Compound  Space group  System  Functional  Remark  Result
monoclinic Pd8AgTe2 (palladium silver telluride)  C2/m  (100) surface plane, 13.8 Å film  r2SCAN-L  -  calculated energy band gap 0.0 eV
Ti3Ni13  P-6m2  -  MEAM (force field)  -  incompressibility 161 GPa
(110) tetragonal Sc-Zn-Al compound Sc2ZnAl surface  P4/mmm  7.0 Å film  r2SCAN meta-GGA  -  average distance from each atom to its closest neighbor 2.873 Å; slab thickness between the outermost nuclei 4.710 Å; shortest interatomic distance 2.824 Å
BaTiO3  Amm2  Se substituting for Ti, 1 in 6  r2SCAN meta-GGA  -  substitutional energy 8.1 eV
triclinic BiInSb2Te6  P1  -  HSE06+D3(BJ)  -  calculated largest eigenvalue gap in the neighborhood of the Fermi level 0.284 eV; calculated HOMO-LUMO energy gap ΔE_HL 0.284 eV
tetragonal Mg-Y-Pd-Al compound MgY2Pd3Al4  P-4m2  Cu atom occupying a Pd lattice site (8-fold site), 1 in 12  DFT (PBEsol)  -  electronic DOS in a window of about ±0.4 eV centered on the Fermi energy 0.584 states/eV per atom
tetragonal magnesium dicarbide (MgC2)  P42/mnm  Br atom occupying a Mg lattice site, 1 in 16  DFT (PBEsol)  -  total spin moment per cell 0.998 μ_B; largest local magnetic moment (spin contribution) 0.348 μ_B
Sn2MnTe4  C2/m  -  r2SCAN meta-GGA  doubtful: it includes the strain energy of another functional's geometry  heat of formation -0.3 eV/atom
cubic Zr3Zn3N (zirconium zinc nitride)  Fd-3m  Ga atom occupying a Zn lattice site (12-fold site), 1 in 12  DFT (PBEsol)  -  substitutional energy -0.5 eV
(100) tetragonal ordered Ba0.5Ca0.5Te2 surface  P4/nbm  6.9 Å film  N12  doubtful: it includes the strain energy of another functional's geometry  γ_surf 0.3 J m⁻²
monoclinic CsRbO2Cl  Cm  -  r2SCAN meta-GGA  -  lattice parameter a 7.726 Å; cell length b 4.911 Å; lattice constant c 8.074 Å; density 3.234 g/cm³; average distance from each atom to its closest neighbor 2.396 Å; conventional unit-cell parameter β 106.6 degrees
(010) orthorhombic Ni-Cu-Al compound NiCuAl surface  Cmcm  11.7 Å film  DFT (PBEsol)  doubtful  electronic DOS in a window of about ±0.2 eV centered on the Fermi energy 0.485 states/eV per atom